Computed values

Ga5Al3Se4S4 (P3m1), neutral Al-on-Ga antisite (site 2 of 5), 48-atom cell
functional: HSE06+D3(BJ)
theoretical widest gap near the Fermi level: 1.598 eV
theoretical gap between filled and empty levels: 1.598 eV

Ga1 Ni3 Zn3 (R-3m), substitutional Si on the Ga site, 1 out of 4
functional: hybrid DFT (HSE06)
density of states within about 0.4 eV of the Fermi level: 0.319 states/eV per atom

Pt1 Sr1 Zn1, (10-10)-oriented film, thickness: approx. 12 Å, indexing: ordered cell, substitution: Ca for outermost Sr
functional: DFT (r2SCAN)
remark: doubtful
density of states within about 0.2 eV of the Fermi level: 0.308 states/eV per atom

Ag3 Al5 (P1), neutral missing Al atom (site 3 of 5), Ag-rich environment, 32 atoms per supercell
functional: hybrid DFT (HSE06)
remark: doubtful: it includes the strain energy of another functional's geometry
formation energy: 0.8 eV